Computed values

The reaction O-Cr(C5H5)* + H2O → O-Cr(OH)* + CpH (co-reactant's ligand exchange; following O-H* + CrCp2 → O-Cr(C5H5)* + CpH; the grafted Cr is bonded to one O and one OH of the surface) on α-cristobalite SiO2(101) with 4.9 single silanols per nm² (1.63 nm² cell) was studied in rev-vdW-DF2//r²SCAN+rVV10 (remark: r2SCAN+rVV10 missed its lab check on barriers; a lower path may exist), where its activation barrier from the adsorbed state equals 1.01 eV, its ETS relative to separated reactants equals 0.19 eV, its reverse barrier from the adsorbed products equals 0.72 eV and its max(Ej − Ei) over all states i and later states j of the reaction path, including the desorbed state equals 1.48 eV.
Within rev-vdW-DF2//r²SCAN+rVV10, the reaction Sn(OiPr)4* → Sn vacancy + Sn(OiPr)4(g) at a top Sn atom (originally bonded to 5 O and 1 F) on rutile SnO2(110) fluorinated to a coverage of 9.3 F atoms/nm² (surface area of 1.29 nm² per cell) (remark: not checked against measurements; a state may be metastable; crowded by its periodic images; sensitive to the slab's thickness) is found to have an E_des of the etch product of 2.48 eV.
Within harmonic transition-state theory on optB88-vdW//rev-vdW-DF2, the reaction Rh(cyclo[CH2CHCHCHCHCH])(EtCp)* → Rh(EtCp)* + cyclo[CH2CHCHCHCHCH]* on Rh(100) (remark: the same calculation in rev-vdW-DF2 missed its lab check on barriers; the barrier may be far too high, as the path may not begin at the reactant's lowest pose) is found to have a log10 of the reverse rate coefficient in s⁻¹ per surface site at 300 °C, for unit coverages of the reacting species of 5.9.
The etch step (*N)3Si(NH2) + HF(g) + NH3(g) → (*N)3SiF + NH3(g) + NH3(g) (HF replacing NH2, with NH3 as the proton's relay) on β-Si3N4(10-10) with 4.5 NH2 and 4.5 NH per nm² (1.32 nm² cell) was studied in HSE06-D3(BJ)//r²SCAN+rVV10 with a CCSD(T) cluster correction (remark: r2SCAN+rVV10 missed its lab check on barriers), where its energy barrier from the adsorbed reactants to the transition state equals 0.77 eV.
Within rev-vdW-DF2, one tantalum atom incorporated on the silicon sublattice of CoSi2 at 1.9 Å below the Co/Si-terminated (110) face (remark: this method missed its lab check on pure metals) is found to have a substitutional formation energy E_form (Ta supplied by solid tantalum, Si removed to solid silicon) of 0.29 eV and an energy of segregation from the corresponding site 3.8 Å deep to this site (negative if favorable) of -0.20 eV.
A surface N atom (bonded to 3 Al, and to C of the adsorbate; level with the adsorbate-free surface's top heavy atom) beside reacted W(CO)6 (split into C6O5W (on Al and N) and O (on Al)) on bare AlN(10-10) surface (surface coverage 1.08 nm⁻²) was studied in r²SCAN ΔSCF on r²SCAN+rVV10 geometries (remark: its lab check passed, but had no case like this; other products may be lower), where its N 1s core ionization energy (relative to the vacuum level of the surface with no adsorbate, calibrated using one experimental peak) equals 402.64 eV, its N 1s relative binding energy (substrate line set to zero) equals 1.53 eV, its initial-state component of the N 1s binding energy shift with respect to the substrate line equals 1.39 eV and its screening component of the substrate-referenced nitrogen 1s binding-energy shift equals 0.14 eV.
The band of the bend of OH bonded to three Mo (the higher in wavenumber of 2 such; one mode per cell) at the reacting site before the step OH* → O* + H* (earlier: OH is adsorbed alone) on clean Mo(110) (in-plane cell area of 1.1 nm²) was studied in DFT (PBEsol) (remark: such values missed their lab check in r2SCAN+rVV10), where its ν̃_harm equals 588 cm^-1.
A Cu interstitial defect next to substitutional La on the Hf site in monoclinic HfO2 in P21/c, #14 (charge +1, spin 1/2, about C1 symmetry, nucleus: Cu with 4 O at 1.91 to 1.92 Å and 2 Hf at 2.56 Å, part of the defect and with the most spin) was studied in HSE06 hybrid DFT (remark: transition-metal guests' couplings missed their lab check; much of the isotropic part may be the PAW potential's error; the orbital term is left out, and may be large), where its isotropic ⁶³Cu HFCC equals -377 MHz.